HSE06 hybrid DFT gives La7BiO12 in R-3 a calculated smallest direct gap of 4.33 eV.

HSE06+D3 predicts that CuSi₂P₃ in Cmc2₁ has a calculated smallest direct gap of 1.65 eV, a ρ of 3.40 g/cm³ and an energy relative to the most stable decomposition products of 9 meV per atom.

HSE06+D3 gives BaAgCuTe₂ in P4/nmm a calculated smallest direct gap of 0.93 eV, a calculated Eg (with SOC) of 0.74 eV, a ρ of 7.27 g/cm³ and an energy relative to the most stable decomposition products of 29 meV per atom.

HSE06 hybrid DFT gives Li₂MgGeSe₄ in Pmn2₁ a calculated smallest direct gap of 2.88 eV and a calculated Eg (with SOC) of 2.76 eV.

r2SCAN meta-GGA gives PbPdTe2F2 in R-3m a calculated smallest direct gap of 0.61 eV.

HSE06 hybrid DFT gives RbCuGaSb2O8 in Pm a calculated smallest direct gap of 2.78 eV.

r2SCAN+U+rVV10 predicts that Mo₂Tc₂O₁₃ in Cmc2₁ has a calculated smallest direct gap of 2.59 eV.

HSE06 hybrid DFT predicts that CsLaCdTe₃ in Cmcm has a calculated smallest direct gap of 2.46 eV.